| Crystal | Symmetry | Method | Highest spin moment of any atom [μ_B] |
|---|---|---|---|
| NiMg2O3 | P-3m1 | HSE | 1.731 |